Calculations on ZnNi5Si2 in Cmmm with r2SCAN yield a net spin moment of 0.00 μ_B/atom.
With r2SCAN+rVV10, we obtain for P-62m Pd2Si(0001) on Fd-3m C(111) a shortest interatomic distance across the interface of 1.99 Å.
With r2SCAN, we obtain for AlMg on an a-ZrO2 substrate (remark: a learned potential made the glass) a vacuum work function of the electrode cleaved from the insulator of 3.71 eV and a work of separation with slabs frozen at the interface geometry of 2.05 J/m2.
Calculations on rhombohedral RbHoS2 (10-14) with a hexagonal BeO (10-10) overlayer with r2SCAN+rVV10 yield a work of interfacial separation of 1.07 J/m2, a shortest interatomic distance across the interface of 2.27 Å and a dipole potential step across the interface of 0.948 eV.
Calculations on an AlGaN (12.5% Al)/AlGaN (81.25% Al) heterostructure (substrate: GaN(0001)) with HSE06+SOC (remark: this method failed a lab check: barrier for holes) yield a valence band discontinuity ΔE_v (positive if higher in the first layer) of 0.336 eV.
With r2SCAN+rVV10, we obtain for P-3m1 MgCl2(0001) on Pnma SrGd2O4(100) a work of interfacial separation of 0.257 J/m2, a shortest interatomic distance across the interface of 3.24 Å and a dipole potential step across the interface of -0.0404 eV.
Calculations on hexagonal Mg (10-10)/cubic MgO (100) with r2SCAN+rVV10 with HSE06 band edges (remark: this method failed a lab check: a barrier's change between two metals on one substrate) yield a Φ_Bn of 2.45 eV and a Φ_Bp of 4.24 eV.
With r2SCAN, we obtain for Ta2Mn3Ge in P63/mmc a volume per atom of 13.9 Å^3/atom.
Calculations on tetragonal AlInP2 (100) [zincblende (110)] with a cubic Au (110) overlayer with r2SCAN+rVV10 yield a shortest interatomic distance across the interface of 2.35 Å and a dipole potential step across the interface of 0.416 eV.
Calculations on Pb2Ta7C6 in P-3m1 with r2SCAN yield an E_form of -0.54 eV atom⁻¹.
With a dielectric-dependent hybrid+SOC, we obtain for a CaSn0.5Ge0.5O3/PbTiO3 heterostructure (substrate: CaTiO3(001)) a valence band discontinuity ΔE_v (positive if higher in the first layer) of -2.10 eV, a calculated band gap E_g of the first layer of 5.02 eV and a calculated band gap E_g of the second layer of 2.16 eV.
With r2SCAN, we obtain for Ca3Au on an a-ZrO2 substrate (remark: a learned potential made the glass) a vacuum work function of the electrode cleaved from the insulator of 2.87 eV.
Calculations on cubic NaF (100) with a monoclinic Ag2SiS3 (001) overlayer with r2SCAN+rVV10 yield a work of interfacial separation of 0.327 J/m2, a shortest interatomic distance across the interface of 2.42 Å and a dipole potential step across the interface of 0.590 eV.
Calculations on cubic CdS (110) on an orthorhombic Ca2SnO4 (010) substrate with r2SCAN+rVV10 with HSE06 band edges yield a valence band discontinuity ΔE_v (positive if higher in the film) of 1.61 eV and a conduction band discontinuity ΔE_c (positive if higher in the film) of -0.751 eV.
Calculations on orthorhombic CaTiO3 (010) with a cubic ZnS (110) overlayer, coincidence cell 4 with r2SCAN+rVV10 yield a work of interfacial separation of 0.779 J/m2, a shortest interatomic distance across the interface of 2.06 Å and a dipole potential step across the interface of 1.14 eV.
With r2SCAN+rVV10, we obtain for monoclinic Ga2Se3 (010) with a rhombohedral CaCN2 (11-20) overlayer a work of interfacial separation of 0.729 J/m2, a shortest interatomic distance across the interface of 1.94 Å and a dipole potential step across the interface of -1.33 eV.
Calculations on P-6m2 LiPd(10-11) on P-3m1 Rb2PtC2(10-10) with r2SCAN+rVV10 yield a shortest interatomic distance across the interface of 2.06 Å and a dipole potential step across the interface of 2.98 eV.
Calculations on Fd-3m Co3O4(100) on Fd-3m CoAl2O4(100) with r2SCAN+rVV10 yield a work of interfacial separation of 6.09 J/m2, a shortest interatomic distance across the interface of 1.89 Å and a dipole potential step across the interface of -0.506 eV.
With r2SCAN, we obtain for WTe3O12 in P-1 an ion-clamped dielectric constant (r²SCAN) of 4.97.
Calculations on HfBe2F8 in P4/nnc with r2SCAN yield a calculated density of 4.42 g cm⁻³, an energy above the lowest-energy combination of other phases of 26 meV/atom and a cohesive energy of 5.65 eV atom⁻¹.
Calculations on the NiTaB(101) surface in Pnma (nonmagnetic calculation) with r2SCAN yield a workfunction of 4.90 eV.
Calculations on a Lu/BeTe (110) stack with r2SCAN yield an interfacial energy σ of -0.918 J/m2.
Calculations on cubic Ir (111)/cubic ZnAl2S4 (110) with r2SCAN+rVV10 with HSE06 band edges (remark: this method failed a lab check: a barrier's change between two metals on one substrate) yield a Φ_Bn of 1.66 eV and a Φ_Bp of 1.75 eV.
Calculations on Fm-3m SrO(100) on Pnna GeAsSe(001) with r2SCAN+rVV10 yield a work of interfacial separation of 0.353 J/m2, a shortest interatomic distance across the interface of 3.30 Å and a dipole potential step across the interface of -0.398 eV.
With r2SCAN+rVV10, we obtain for P-3m1 MgCl2(0001) on F-43m ZnTe(100), fit 2 a work of interfacial separation of 0.178 J/m2, a shortest interatomic distance across the interface of 3.31 Å and a dipole potential step across the interface of -0.215 eV.
Calculations on a film of Nb (110) on BaO (001) with r2SCAN+rVV10 yield an equilibrium interface separation d_eq of 2.31 Å.
Calculations on an Ir/BeTe (001) stack with r2SCAN yield an interfacial energy σ of 1.33 J/m2.
With r2SCAN+rVV10 with HSE06 band edges, we obtain for cubic Co2MnSi (110)/orthorhombic SrSnO3 (001) (remark: this method failed a lab check: a barrier's change between two metals on one substrate) a Φ_Bn of -0.0944 eV and a Φ_Bp of 3.67 eV.
With HSE06 with r2SCAN's spin-orbit shift, we obtain for a bilayer with CdI2 on top of MoO3 (remark: unreliable, as it has next to no gap) a calculated band gap E_g of the bottom layer of 3.04 eV and a calculated band gap E_g of the top layer of 3.12 eV.
With r2SCAN+rVV10, we obtain for Fm-3m SrS(100) on Pnma LaYO3(001) a work of interfacial separation of 0.762 J/m2, a shortest interatomic distance across the interface of 2.42 Å and a dipole potential step across the interface of -0.728 eV.
With r2SCAN+rVV10, we obtain for I4/mmm SrO2(001) on Fm-3m LiI(110) a work of interfacial separation of 0.329 J/m2, a shortest interatomic distance across the interface of 1.98 Å and a dipole potential step across the interface of -0.861 eV.
With r2SCAN with HSE06 band edges, we obtain for a HfSi/BeTe (001) stack (remark: this method failed a lab check: a barrier's change between two contacts on one III–V crystal; this method failed a lab check: a barrier's change between two nitrides or other such compounds on Si or Ge) a Φ_Bn of 1.82 eV and a Φ_Bp of 0.587 eV.